DFT (r2SCAN) gives Cd_Ga (6-fold site) in alpha-Ga4GeO8 (1 in 8) a net spin magnetisation per cell of 1 μ_B and a largest atomic spin magnetic moment of 0.234 μ_B. vdW-DF2 predicts that Pt2TeSCl4 (space group P1) (remark: doubtful) has a m_e* of 1.12 mₑ. r2SCAN+rVV10 gives Mg substituting for Sc in ScZr3Ru4 (space group R-3m) (1 in 4) a substitution energy E_sub of 1.2 eV. r2SCAN+D3(BJ) predicts that P_O (site 2 of 3) in GeS2O8 (space group C2/m) (1 in 24) has a substitution energy E_sub of 4.8 eV. DFT (PBEsol) predicts that MgMo4Ir5 intermetallic (space group P4/mmm) has an elastic stiffness c33 of 387.7 GPa, an elastic stiffness c44 of 190.9 GPa, a Poisson's ratio (Hill) of 0.258, an isotropic aggregate V_P of 5.582 km s⁻¹, a speed of sound (shear waves, polycrystal) of 3.187 km s⁻¹ and an elastic Debye temperature θ_D of 431.3 K. DFT (PBEsol) predicts that Ga_Au (next to 10 Au and 2 Sn) in Au5Sn intermetallic (space group R32) (5% Ga) has an a-axis lattice constant of 5.110 angstrom, a unit-cell parameter c of 14.23 angstrom, an average of the 12 shortest interatomic distances from the doping site of 2.924 angstrom and a volume change per atom of 0.081 %. GFN1-xTB (tight binding) predicts that Ge7Si (space group P1) has a theoretical E_LUMO − E_HOMO of 0.180 eV. SevenNet-0 (machine-learned potential) predicts that RbNaCdSe2 (rubidium sodium cadmium selenide) (space group Cccm) has a Hill shear modulus of 5.12 GPa, a Hill-averaged Young's modulus of 13.65 GPa, a Γ-point frequency of the computational cell's topmost phonon branch of 185.2 cm^-1, a Poisson's ratio (Hill) of 0.334, an isotropic aggregate V_P of 2.273 km s⁻¹ and a speed of sound (shear waves, polycrystal) of 1.136 km s⁻¹. RS-DDH gives C_N in SrNbNO2 (space group P4mm) (1 in 8) a theoretical widest DOS gap near the Fermi level E_F of 1.729 eV, a theoretical E_LUMO − E_HOMO of 1.729 eV, a net spin magnetisation per cell of 1 μ_B and a largest atomic spin magnetic moment of 0.500 μ_B. Experiment gives undoped SrNbNO2 (phase not stated) a band gap of 1.8 eV. r2SCAN+rVV10 gives La_Y (15-fold site) in Y5Sb3 (yttrium antimonide) (space group P63/mcm) (1 in 20) an average DOS within approximately ±0.4 eV of the Fermi level of 0.723 states/eV per atom. r2SCAN+rVV10 predicts that the (001) facet of CaNi4Ge6 (calcium nickel germanide) (space group I-42m) (8.7 Å film) has an E_vac − E_F of 4.6 eV. DFT (r2SCAN) predicts that the (11-20) surface of CoCuIn3 (space group P3m1) (4.4 Å film) has a mean NN distance of 2.596 angstrom, an extent of the slab's atomic coordinates along the surface normal of 2.946 angstrom and a shortest nearest-neighbor distance of 2.569 angstrom. optB86b-vdW+U predicts that Ga_Mg in spinel Mg2VO4 (1 in 8) has an average DOS within approximately ±0.4 eV of the Fermi level of 0.126 states/eV per atom, a spin polarization near the Fermi level of 99.98 %, a net spin magnetisation per cell of 4.999 μ_B and a largest atomic spin magnetic moment of 1.446 μ_B. DFT (r2SCAN) predicts that Hf3TiRu2 intermetallic (space group Amm2) has an average bond length from Ti to its 14 closest atoms of 3.043 angstrom. DFT (PBEsol) predicts that V_Se^× in NpOSe (space group P4/nmm) (24-atom cell) has an average outward relaxation of the first-neighbor shell around the defect of -0.035 angstrom and a displacement d_max of the most displaced host atom of 0.091 angstrom. WC gives Ti_Al (next to 6 Al and 6 Co) in Co2Al5 intermetallic (space group P63/mmc) (1 in 20) an average DOS within approximately ±0.4 eV of the Fermi level of 0.314 states/eV per atom. DFT (r2SCAN) predicts that the (100) facet of beryllium diphosphide (BeP2) (space group P21/c) (7.9 Å film) has an EA of 3.9 eV. N12 gives V_N^× in La2CoNiN (lanthanum cobalt nickel nitride) (space group P4/mmm) (30-atom cell) an average DOS within approximately ±0.4 eV of the Fermi level of 0.737 states/eV per atom. HISS predicts that CmAs(001) surface (space group Fm-3m) (14.5 Å film) has a theoretical band gap of 0.0 eV. MEAM (force field) gives MnFeCo4Ni4 intermetallic (space group Pmm2) a speed of sound (shear waves, polycrystal) of 3.059 km s⁻¹ and an elastic Debye temperature θ_D of 455.5 K. WC predicts that β-molybdenum digermanide has an average DOS within approximately ±0.4 eV of the Fermi level of 0.266 states/eV per atom. hybrid DFT (HSE06) gives H_i^× in AgGa7 intermetallic (space group Fm-3m) (32-atom cell, Ag-rich) (remark: doubtful: it includes the strain energy of another functional's geometry) a defect formation energy of 0.9 eV. DFT (r2SCAN) gives Ba4ZrTa2RuO12 (space group R-3m) a density ρ of 7.361 g cm⁻³, a mean NN distance of 2.176 angstrom, an a-axis lattice constant of 5.873 angstrom, a unit-cell parameter c of 29.35 angstrom, an average bond length from Ru to its 6 closest atoms of 2.112 angstrom and an average bond length from Ta to its 6 closest atoms of 2.004 angstrom. DFT (r2SCAN) predicts that the (100) surface of CdVO3 (space group Pnma) (7.1 Å film) has a surface energy of 0.8 J m⁻². DFT (r2SCAN) predicts that Ga_As^× in Ga4NP2As (space group P-4m2) (32-atom cell, from the pure elements) has a defect formation energy of 1.9 eV. AM05 predicts that Ti_Pt^× in Ti2PtNiAl2 intermetallic (space group P-6m2) (36-atom cell) has an average DOS within approximately ±0.4 eV of the Fermi level of 0.801 states/eV per atom. hybrid DFT (HSE06) predicts that the (100) facet of V2WSi2 (vanadium tungsten silicide) (space group P4/mbm) (19.3 Å film) has a theoretical band gap of 0.0 eV. DFT (r2SCAN) predicts that NiCr2TiO6 (nickel chromium titanium oxide) (space group R3) has an a-axis lattice constant of 4.988 angstrom and a unit-cell parameter c of 13.67 angstrom. DFT (r2SCAN) predicts that MgAg5Bi2Se8 (magnesium silver bismuth selenide) (space group P1) (close pair) has a closest separation of the Mg atom pair of 4.330 angstrom. DFT (LDA) predicts that S_N in CsCdN3O6 (space group R3) (8.33% S) (remark: doubtful) has a theoretical widest DOS gap near the Fermi level E_F of 1.166 eV. PET-OMat-S+D3(BJ) (machine-learned potential) predicts that In7GaS8 (indium gallium sulfide) (space group Cm) has a Hill shear modulus of 17.25 GPa, a Hill-averaged Young's modulus of 43.40 GPa, a Γ-point frequency of the computational cell's topmost phonon branch of 322.8 cm^-1, a ΔH_mix relative to GaS (P63/mmc) and InS (P63/mmc) of 9.630 meV/atom and a Poisson's ratio (Hill) of 0.259. DFT (PBEsol) gives SrPb4Se4S (space group Immm) a ΔH_mix relative to SrPb4Se5 (Immm) and SrPb4S5 (Immm) of 1.323 meV/atom.